Calculated properties

| Crystal | Space group | Theory | Energy of formation [eV/atom] |
|---|---|---|---|
| UAc2Ca3As6 | C2/m | r2SCAN+rVV10 | -1.4 |